First-principles data

Compound  Space group  System  Theory  Remark  Bulk modulus B [GPa]  measured
VPdPt  Pmmn  2 + 2 superlattice  PET-MAD-S 1.6 (machine-learned potential)  -  203  -
CaGe₂N₂Sr  P4mm  m/n superlattice, m = 1, n = 1  MACE-MPA-0 (machine-learned potential)  -  64  -
GaLiRhZn  P1̄  m/n superlattice, m = 2, n = 2  PET-OMAD-S (machine-learned potential)  -  100  -
AgHfNi₄  F4̄3m  -  PET-OMat-S (machine-learned potential)  -  176  -
Cu3FeSe4  P-43m  -  SevenNet-l3i5 (machine-learned potential)  -  34  -
Ba2Zn4Si3Ge  Amm2  -  MACE-MPA-0 (machine-learned potential)  -  56  -
B₂CoSc  Amm2  -  hybrid DFT (HSE06)  doubtful: it relaxed to a cell whose proportions differ from the given one's by over 8%  158  -
Ta4Nb2Mo3W3  R-3m  1 + 1 superlattice  DFT-PBEsol  -  242  -
BiNiSbSn  Pm  m/n superlattice, m = 1, n = 1  MACE-MPA-0 (machine-learned potential)  -  46  -
Pd₂Pt₂W  C2/m  -  MACE-MPA-0 (machine-learned potential)  -  259  -
Se₄SnZr  I4̄  -  PET-OMat-S (machine-learned potential)  doubtful: it relaxed to a cell whose proportions differ from the given one's by over 8%  8  -
HfNbSe₂Te₂  P3m1  -  r²SCAN+rVV10  -  33  -
aluminum nitride  F4̄3m  -  DFT (r2SCAN)  -  212  AlN (P63mc): bulk modulus 201 GPa
Pt2Pd2Fe3Co3  Pmm2  1 + 1 superlattice  MACE-MPA-0 (machine-learned potential)  -  174  -
La₆LuO₂Y  P4/mmm  m/n superlattice, m = 1, n = 1  SevenNet-l3i5 (machine-learned potential)  -  54  -
CuRh₂W  I4/mmm  -  PET-OMat-S (machine-learned potential)  -  249  -